## alpha-cristobalite SiO2 (101) surface, single silanol coverage 4.9 /nm², reaction O-MoOCl3* + H2O → O-MoOCl2(OH)* + HCl (co-reactant's ligand exchange; following O-H* + MoOCl4 → O-MoOCl3* + HCl; the grafted Mo is bonded to one O of the surface), surface cell area 1.63 nm²
ωB97M-V//r2SCAN+rVV10 with a CCSD(T) cluster correction results
remark: r2SCAN+rVV10 missed its lab check on barriers
ΔE‡ (from the adsorbed state): 0.87 eV
energy of the transition state above the separated reactants: -0.03 eV
backward barrier from the adsorbed products: 0.10 eV
overall barrier height, largest energy difference between any state and a later, higher one, counting desorption: 1.22 eV

## Si(100)-(2×1), with one Cl on each dimer atom, etch step (*Si)2(*SiCl)SiCl + H2O(g) → (*Si)2SiCl(OH) + *SiHCl (H2O breaking the Si-Si dimer bond), 1.18 nm² cell
RPBE//r2SCAN+rVV10 results
remark: r2SCAN+rVV10 missed its lab check on barriers
barrier height ΔE‡ above the adsorbed pre-reaction complex: 1.51 eV
ΔETS vs. isolated reactants: 1.97 eV
reverse barrier: 1.34 eV
largest energy rise from any state to a later one on the reaction profile (overall barrier): 1.97 eV